1. Sb<sub>2</sub>Se<sub>2</sub>Te [R-3m], free-standing 2D crystal, layer count 1: PBE+D3 valence band maximum below the vacuum level 5.47 eV